{"formula": "Al2GaB2P5", "sg": "R3m", "xc": "mTASK", "calculated band gap E_g [eV]": 1.62}